ωB97M-V/SMD//B3LYP-D4 predicts that the transition state in the aqueous oxidation of the Si-Ge bond of Si(OSiH3)(GeH3)2-GeH3 (a cluster model of SiGe under its native oxide) by peracetic acid (3 further explicit waters, etchant at 1 mol/L, one-step oxidation; at this point: Si-O forms, Ge-O forms, Si-Ge breaks, O-O breaks and H transfer) has a Wiberg bond order (WBO) of the silicon–germanium bond to the leaving group of 0.73, a net atomic charge of the silicon centre from intrinsic atomic orbitals of 0.78 e, a partial charge on the leaving germanium from intrinsic atomic orbital analysis of 0.21 e and a WBI of the forming Si–O bond of 0.47.
ωB97M-V/SMD//B3LYP-D4 gives the intermediate in the aqueous oxidation of the Si-Ge bond of Si(GeH3)(OH)2-GeH3 (a cluster model of SiGe) by HO2⁻ (3 further explicit waters, etchant at 1 mol/L, multistep oxidation; at this point: adduct) a Wiberg bond order (WBO) of the silicon–germanium bond to the leaving group of 0.79, a net atomic charge of the silicon centre from intrinsic atomic orbitals of 1.30 e and a partial charge on the leaving germanium from intrinsic atomic orbital analysis of 0.09 e.
ωB97M-V/SMD//B3LYP-D4 gives the second transition state in the aqueous oxidation of the Si-Ge bond of Si(OSiH3)(GeH3)2-GeH3 (a cluster model of SiGe under its native oxide) by H2O2 (3 further explicit waters, etchant at 1 mol/L, multistep oxidation; at this point: Ge-O forms, Si-Ge breaks, O-O breaks and 2 H transfers) a Wiberg bond order (WBO) of the silicon–germanium bond to the leaving group of 0.63, a net atomic charge of the silicon centre from intrinsic atomic orbitals of 0.87 e and a partial charge on the leaving germanium from intrinsic atomic orbital analysis of 0.07 e.
ωB97M-V/SMD//B3LYP-D4 predicts that TS1 for Si-Ge hydrolysis of SiH(GeH3)(SiH3)-GeH3 (SiGe cluster model) in water (3 further explicit waters, in pure water, associative path; at this point: Si-O forms and 2 H transfers) has a Wiberg bond order (WBO) of the silicon–germanium bond to the leaving group of 0.61, a net atomic charge of the silicon centre from intrinsic atomic orbitals of 0.47 e, a partial charge on the leaving germanium from intrinsic atomic orbital analysis of -0.08 e and a WBI of the forming Si–O bond of 0.41.